Calculated properties

| compound | system | functional | remark | Al 2p3/2 CLS relative to Al coordinated to 3 Cl in an isolated AlCl₃ molecule [eV] |
|---|---|---|---|---|
| gaseous methylaluminium (AlMe) | Al atom (bonded to C), isolated molecule | CCSD(T) with a fixed core hole on r2SCAN+rVV10 geometries | its lab check passed, but lacked some of these elements | -2.03 |